First-principles data

Crystal, Symmetry, System, Method, Result
Mn4P6N12S, I-43m, at 600 K, DFT-r2SCAN, median velocity of the phonons responsible for heat conduction 3.8 km s⁻¹
triclinic Ti2O(PO4)2, "P-1, no. 2", at a temperature of 600 K, DFT-r2SCAN, "median phonon group velocity (heat-carrying modes, minimum-κ direction) 1.3 km s⁻¹; median τ of heat-carrying phonons along the direction of lowest κ 1.2 ps"
monoclinic KV(SO4)2, "C2/m, no. 12", at a temperature of 300 K, r2SCAN+U, median vg of heat-carrying phonons along the κ_max direction 2.4 km s⁻¹; median phonon scattering time for heat-carrying modes in the direction of best heat conduction 1.2 ps
Mg4P6N12S, I-43m, at 600 K, DFT-r2SCAN, median velocity of the phonons responsible for heat conduction 4.7 km s⁻¹